1. CoOsU2 (space group C2): DFT-r2SCAN modulus of elasticity in shear 50 GPa, elastic modulus (E) 136 GPa
2. ScCu2Al (space group Fm-3m): DFT-r2SCAN modulus of elasticity in shear 57 GPa, elastic modulus (E) 147 GPa
3. NaTaF6 (space group Fm-3m): DFT-PBE modulus of elasticity in shear 9.3 GPa, elastic modulus (E) 24 GPa
4. Nb9Os3Ru4 (space group Pm-3m): DFT-PBE modulus of elasticity in shear 48 GPa, elastic modulus (E) 135 GPa
5. BaP2N4 (space group P-31m): DFT-PBE modulus of elasticity in shear 62.3 GPa, elastic modulus (E) 158 GPa
6. RbLi2YF6 (space group Pmma): DFT-r2SCAN modulus of elasticity in shear 25 GPa, elastic modulus (E) 63 GPa
7. NaScRhAs (space group F-43m): r2SCAN+rVV10 modulus of elasticity in shear 47 GPa, elastic modulus (E) 123 GPa
8. As2O6SrTi (space group R-3): DFT-r2SCAN modulus of elasticity in shear 41 GPa, elastic modulus (E) 107 GPa
9. Be2GaTi (space group Fm-3m): DFT-r2SCAN modulus of elasticity in shear 58 GPa, elastic modulus (E) 148 GPa
10. Mo4BP3 (space group Cmcm): DFT-r2SCAN modulus of elasticity in shear 141 GPa, elastic modulus (E) 355 GPa
11. BCoTa (space group Pnma): DFT-PBE modulus of elasticity in shear 165 GPa, elastic modulus (E) 415 GPa
12. AlB2Sc (space group R3m): DFT-r2SCAN modulus of elasticity in shear 112 GPa, elastic modulus (E) 265 GPa
13. Cl2OV2 (space group Fddd): r2SCAN+U modulus of elasticity in shear 33 GPa, elastic modulus (E) 85 GPa
14. K2NiO2 (space group Cmmm), ISPIN = 1: r2SCAN+rVV10 modulus of elasticity in shear 29 GPa, elastic modulus (E) 76.8 GPa
15. HfRu2Ta (space group Fm-3m), ISPIN = 1: DFT-PBE modulus of elasticity in shear 57 GPa, elastic modulus (E) 157 GPa
16. AgBBeO3 (space group P1): r2SCAN+rVV10 modulus of elasticity in shear 39.4 GPa, elastic modulus (E) 104 GPa
17. orthorhombic SiSr2: r2SCAN+rVV10 modulus of elasticity in shear 19 GPa, elastic modulus (E) 48 GPa
18. O3-NiO2: r2SCAN+rVV10 modulus of elasticity in shear 51 GPa, elastic modulus (E) 129 GPa
19. RhRuTcO6 (space group P42nm): DFT-r2SCAN modulus of elasticity in shear 93 GPa, elastic modulus (E) 248 GPa
20. In2S2Te (space group Cmc21): r2SCAN+rVV10 modulus of elasticity in shear 12 GPa, elastic modulus (E) 31 GPa
21. AsCoMn (space group Pnma): DFT-r2SCAN modulus of elasticity in shear 67 GPa, elastic modulus (E) 161 GPa
22. BaSnTe4Tl4 (space group R-3m): r2SCAN+rVV10 modulus of elasticity in shear 12.3 GPa, elastic modulus (E) 31.6 GPa
23. GdN2Ta (space group P63/mmc): DFT-PBE modulus of elasticity in shear 151.8 GPa, elastic modulus (E) 375 GPa
24. Cu2HfSc (space group Fm-3m): DFT-r2SCAN modulus of elasticity in shear 45 GPa, elastic modulus (E) 120 GPa
25. CaGa2O4 (space group Fd-3m): r2SCAN+U modulus of elasticity in shear 41.8 GPa, elastic modulus (E) 116 GPa
26. GeTeZr (space group P4/nmm): DFT-r2SCAN modulus of elasticity in shear 34 GPa, elastic modulus (E) 79 GPa
27. CsAlO2 (space group Fd-3m): DFT-r2SCAN modulus of elasticity in shear 53 GPa, elastic modulus (E) 135 GPa
28. CaNi2Si (space group P63/mmc): DFT-PBE modulus of elasticity in shear 39 GPa, elastic modulus (E) 101 GPa
29. BCeO5Si (space group P31): r2SCAN+U modulus of elasticity in shear 74 GPa, elastic modulus (E) 191 GPa
30. BiMg2Na3O6 (space group C2/m): DFT-r2SCAN modulus of elasticity in shear 70.8 GPa, elastic modulus (E) 171 GPa
31. BLiO2 (space group P21/c): r2SCAN+rVV10 modulus of elasticity in shear 38.3 GPa, elastic modulus (E) 95.5 GPa
32. B7CCe2 (space group Pmc21): DFT-PBE modulus of elasticity in shear 179.1 GPa, elastic modulus (E) 411 GPa